DFT results

cubic manganese trifluoride (MnF3) [Pm-3m] (nonmagnetic calculation) was studied in PBEsol, where its cell parameter a equals 3.717 Å, its crystallographic density Dx equals 3.619 g/cc and its average distance from each atom to its closest neighbor equals 1.859 Å. When MnF3 (triclinic, distorted rhombohedral, P-1) is measured, the density is 3.66 g/cm³ (powder, X-ray diffraction). Within r2SCAN, tetragonal Sc2NbSb [P4/mmm] is found to have a density of states N(E) averaged over approximately EF ± 0.2 eV of 1.138 states/eV per atom and an average electron speed at the Fermi level of 2.947 10⁵ m/s. Within r2SCAN, cubic BaLaPt4 [F-43m] is found to have a cell volume per atom of 21 Å3/atom. Within LDA, orthorhombic stannous oxide (SnO) [Pmn2_1] (under biaxial strain of -1.5% in the (100) plane, other dimensions fixed) is found to have a calculated direct band gap of 1.935 eV. In the lab, unstrained SnO (P4/nmm) shows a smallest direct gap of 2.27 eV. Within PBEsol+DMFT, orthorhombic Mn4IrPdNi2 [Cmmm] (at p = 10 GPa) is found to have a calculated E_gap of 0.0 eV. MgCd4Zn3S8 [P3m1] (-1.6% uniaxial strain along [0001]) was studied in MACE-MPA-0 (machine-learned potential), where its cell volume per atom equals 23 Å3/atom. Within HSE06, monoclinic FeSeO [P2_1/c] (at p = 10 GPa) is found to have a distance from O to its farthest first-shell neighbor of 2.079 Å and a ΔV/V0 of -5.731 %. Within r2SCAN, tetragonal La2IrO5 [I4/m] is found to have a ΔHf of -2.7 eV per atom. Within PBEsol, monoclinic Cd4Mg2SeTe5 [Cm] is found to have an orientationally averaged effective hole mass (harmonic average) of 0.224 mₑ. monoclinic CdLaCuAsP [Cm] was studied in HSE06, where its calculated E_gap equals 0.6 eV. Sc2InSe [R-3m] was studied in PET-OMat-S (machine-learned potential), where its ΔHf equals -1.0 eV per atom. Within HSE06, monoclinic Nb2V2Si3 [C2/m] is found to have a B0 of 194 GPa. Within r²SCAN+rVV10, tetragonal FeCoAl2 [I4_1/amd] (remark: doubtful) is found to have a density of states N(E) averaged over approximately EF ± 0.4 eV of 0.550 states/eV per atom, a spin polarization near the Fermi level of -59.76 %, a maximum site-projected spin moment of 1.692 Bohr magnetons, an atomic orbital magnetic moment (most magnetic element) of 0.044 Bohr magnetons and a configurational energy relative to the ordered P4/mmm structure containing 33% unlike pairs of -7.342 meV atom⁻¹. tetragonal MnNiGe4 [P4/mmm] was studied in PET-OMat-S (machine-learned potential), where its ΔHf equals -0.1 eV per atom. hexagonal AuNiS2 [P6_3/mmc] was studied in PBEsol, where its density of states N(E) averaged over approximately EF ± 0.2 eV equals 0.582 states/eV per atom and its energy relative to the C2/c phase equals -24.64 meV atom⁻¹. Within r²SCAN+D3(BJ), monoclinic InScCl6 [C2] is found to have a B0 of 16 GPa. orthorhombic Ru3Al2Si [Cmmm] was studied in SCAN+rVV10, where its density of states N(E) averaged over approximately EF ± 0.2 eV equals 0.542 states/eV per atom. Within SOGGA11-X, rhombohedral KTlI2 [R-3m] is found to have a B0 of 14 GPa. CdHg3Mg4S2Se6 [Cm] was studied in HSE06, where its calculated E_gap equals 1.2 eV. Within PBEsol, Sr2AgO2I [R-3m] is found to have a c33 of 83.57 GPa, a c44 of 14.76 GPa, a Poisson's ratio νH in the Hill approximation of 0.336, a polycrystalline longitudinal elastic wave velocity vl of 3.832 km s⁻¹, a polycrystalline shear wave velocity of 1.905 km s⁻¹ and an elastic-constant Debye temperature TD of 220.0 K. Within PBEsol, SrMnSb [P4/nmm] (at 4.5 GPa) is found to have a cell parameter a of 4.406 Å, a unit-cell parameter c of 7.315 Å, a crystallographic density Dx of 6.181 g/cc, an average distance from each atom to its closest neighbor of 2.874 Å and an average of the 4 shortest interatomic distances from the Sb site of 2.693 Å. orthorhombic Cs2GeTe2 [Ibam] was studied in r2SCAN (remark: doubtful), where its orientationally averaged effective hole mass (harmonic average) equals 0.757 mₑ. PdFeO2 [R-3m] (on the lattice of PdCoO2) was studied in PBEsol, where its density of states N(E) averaged over approximately EF ± 0.2 eV equals 0.938 states/eV per atom, its average electron speed at the Fermi level equals 1.620 10⁵ m/s, its spin polarization near the Fermi level equals -84.56 % and its maximum site-projected spin moment equals 1.019 Bohr magnetons. trigonal KNaPH [P3m1] was studied in AM05, where its elastic-constant Debye temperature TD equals 262.9 K.